DFT results

hybrid DFT (HSE06) gives a Li atom occupying a Ga lattice site complexed with a Fe atom occupying a Ga lattice site in monoclinic Ga2O3 a defect magnetic moment μ in the q = +1 state of 6 μ_B, a defect magnetic moment μ in the q = 0 state of 5 μ_B, a defect magnetic moment μ in the q = -1 state of 4 μ_B and a defect magnetic moment μ in the q = -2 state of 5 μ_B.
DFT (r2SCAN) predicts that the dilute limit of Cu doping in Pt5 Se4 (P21/c, #14) (remark: it replaces Pt; with a chemical potential of -0.21 eV for the replaced atom) has a ΔH_sol (elemental solute reference) of 0.52 eV.
r2SCAN+rVV10 predicts that an excess electron self-trapped as a small polaron in Cd1 Cs2 Se8 Sn3 (P212121, #19) (remark: no self-trapped carrier was found) has a polaron self-trapping energy of 0.00 eV.
DFT (r2SCAN) gives the (0001) facet of Al4 Ga2 O9 (P-3c1, #165) (Ga termination above 3 O, from the bulk band edges) an ionization potential (IP) of 6.67 eV.